{"formula": "CoNiW2P4", "sg": "P-3m1", "xc": "HSE", "remark": "without LO-TO splitting", "highest phonon wavenumber at q = 0 (without LO–TO splitting) [cm⁻¹]": 415}
{"formula": "YHfAu2Ge2", "sg": "P-3m1, #164", "xc": "GGA-PBEsol", "remark": "without LO-TO splitting", "highest phonon wavenumber at q = 0 (without LO–TO splitting) [cm⁻¹]": 214}
{"formula": "Mn6AlGaN2", "sg": "Fm-3m, #225", "xc": "PET-OMat-S (machine-learned potential)", "remark": "without LO-TO splitting", "highest phonon wavenumber at q = 0 (without LO–TO splitting) [cm⁻¹]": 643}
{"formula": "SnZrSi2O7", "sg": "C2", "case": "on the lattice of SnZrGe2O7", "xc": "r²SCAN", "remark": "without LO-TO splitting", "highest phonon wavenumber at q = 0 (without LO–TO splitting) [cm⁻¹]": 948}